First-principles data

HSE run on RhCo3 in P6_3/mmc, #194, Ir_Co center, 1 in every 18 substituted finished: DOS near EF (about ±0.4 eV) = 0.410 states/eV per atom, near-EF spin polarization = -41.52 %, total spin magnetic moment of the cell = 40.37 μB, max. atomic spin moment ms = 2.226 μB
PET-OMAD-S (machine-learned potential) run on TaNbWSi6 in Fmm2, #42, neutral V_Si center (next to 3 Nb, 5 Si, 1 Ta and 1 W), 27-atom supercell, elemental reference states finished: defect formation enthalpy ΔHf = 2.7 eV
MACE-MPA-0+D3(BJ) (machine-learned potential) run on BiSbSe2Cl2 in Pm finished: bulk modulus K = 16 GPa
r²SCAN run on Sc3C (11-20) surface in R-3m, #166, 9.8 Å thick film finished: calculated bandgap = 0.0 eV
PET-OMAD-S (machine-learned potential) run on TaMo3C2N2 in P-6m2, #187 finished: heat of formation = -0.6 eV/atom
r²SCAN run on Ca5Ir3O12 in P-62m, Bi substitutional on Ir, 1 out of 6 finished: DOS near EF (about ±0.4 eV) = 0.472 states/eV per atom
GGA-PBEsol run on TaPt2 in Pnma, (001) surface, 8.5 Å film finished: E_vac − EF = 4.3 eV
r²SCAN run on TbB12 (terbium dodecaboride) in Fm-3m, #225, (001) surface plane, 7.4 Å thick film (remark: doubtful) finished: E_vac − EF = 5.2 eV [expt.: TbB12 (phase not stated): work function = 4.5 eV (compact sample, effective value at 1900 K, thermionic emission)]
rev-vdW-DF2 run on CaPdGa11 in P-1, #2, neutral V_Ga center (12-fold site), 26-atom supercell, elemental reference states (remark: doubtful: it includes the strain energy of another functional's geometry) finished: defect formation enthalpy ΔHf = -0.2 eV
optPBE-vdW run on Y2Ir3Si5 in C2/c, #15, In_Si center (site 3 of 3), 1 in every 20 substituted (remark: doubtful: it includes the strain energy of another functional's geometry) finished: substitutional energy = 1.7 eV
HSE06+D3 run on TiS2 (titanium(IV) sulfide) in P6_3mc, #186 finished: calculated min. direct gap = 1.128 eV
HSE run on Ca2SnO4 (calcium orthostannate) in Pbam, #55, Y_Ca center, 1 in every 8 substituted finished: calculated width of the largest electronic gap close to EF = 3.973 eV, calculated occupied-unoccupied gap = 0.000 eV [expt.: undoped Ca2SnO4 (Pbam): band gap = 5.05 eV]
LAK run on Si3Ge2Sn in I-4m2, #119, neutral V_Sn center, 30-atom supercell, elemental reference states (remark: doubtful: it includes the strain energy of another functional's geometry) finished: defect formation enthalpy ΔHf = 0.9 eV
GGA-PBEsol run on magnesium aluminum oxide spinel in Fd-3m, #227, Cu_Mg center, 1 in every 8 substituted finished: total spin magnetic moment of the cell = 1 μB, max. atomic spin moment ms = 0.624 μB
r2SCAN+D3(BJ)-ATM run on IrBiSe in P2_13, #198 finished: heat of formation = -0.3 eV/atom
SevenNet-l3i5 (machine-learned potential) run on LaPtSn2 in P2_1/m, #11, Zr_La center (15-fold site), 1 in every 8 substituted finished: substitutional energy = 1.5 eV
GGA-PBEsol run on Pd2Ag2Al in I4/mmm, #139 finished: minimum optical phonon frequency ω_min at the Γ point (imaginary modes negative) = 86.01 1/cm
r²SCAN run on TaNbW2 in F-43m, #216, Pb_Nb center, 1 in every 8 substituted finished: length of lattice vector a = 6.469 Å, average distance from the dopant site to its 8 nearest neighbors = 2.857 Å, per-atom volume change ΔV/V0 = 1.143 %
r²SCAN run on PtCu2 (001) surface in I4_1/amd, #141, 22.3 Å thick film finished: average nearest-neighbor distance = 2.588 Å, slab thickness between the outermost nuclei = 20.43 Å, shortest nearest-neighbor distance = 2.569 Å
r²SCAN run on KAgReBr3Cl3 in P1, #1 finished: density ρ = 4.089 g cm⁻³, average nearest-neighbor distance = 2.539 Å, length of lattice vector a = 6.689 Å, b = 6.823 Å, c lattice constant = 6.891 Å, average Cl nearest-neighbor distance = 2.367 Å
HSE03 run on PtAu5 (010) surface in Cmmm, #65, 17.9 Å thick film finished: calculated bandgap = 0.0 eV
PBEsol+D3 run on BaGa3Si in I4mm, #107, neutral Si_Ga center (4-fold site), 45-atom supercell, elemental reference states (remark: doubtful: it includes the strain energy of another functional's geometry) finished: defect formation enthalpy ΔHf = 0.5 eV
DD-RSH-CAM run on BaCdOSe in P63mc, In substituting for Cd, 1 in 8 (remark: doubtful) finished: total spin magnetic moment of the cell = 0.000 μB, max. atomic spin moment ms = 0.000 μB
HISS+SOC run on In2Ga2Se3Te, isolated sheet finished: calculated width of the largest electronic gap close to EF = 2.357 eV, calculated occupied-unoccupied gap = 2.357 eV
WC run on Pb2SeTe (110) surface in P2/m, #10, 7.7 Å thick film finished: electron affinity χ = 3.9 eV
HSE run on KCaClBr2 in Cmcm, #63 finished: length of lattice vector a = 4.285 Å, b = 14.28 Å, c lattice constant = 10.27 Å, density ρ = 2.902 g cm⁻³, average nearest-neighbor distance = 2.903 Å, shortest nearest-neighbor distance = 2.746 Å
HSE06+BSE run on K2NiF4-type calcium orthogermanate finished: real part of the complex refractive index at 589 nm with excitonic effects = 2.002
vdW-DF3-opt1 run on Cd3HgSe4 in Amm2, #38 finished: calculated bandgap = 0.0 eV
r²SCAN run on SrPd2ZnGa in I-4m2, #119, neutral V_Sr center, calculated in a cell of 25 atoms finished: DOS near EF (about ±0.4 eV) = 0.400 states/eV per atom
GGA-PBEsol run on BaYAgSSe2 in Cmcm, neutral Y-on-Ag antisite, 36-atom cell (remark: doubtful: the moment doesn't fit the electron count, so bands are partly filled on this k-mesh) finished: total spin magnetic moment of the cell = 1.25 μB, max. atomic spin moment ms = 0.175 μB
GGA-PBEsol run on Sr3Ca15Bi2Te16 in P1, #1, near configuration finished: calculated width of the largest electronic gap close to EF = 0.602 eV, calculated occupied-unoccupied gap = 0.602 eV
GGA-PBEsol run on La2FeAlO6 (100) surface in I4/m, #87, 5.4 Å thick film (remark: not the ground state) finished: electron affinity χ = 4.1 eV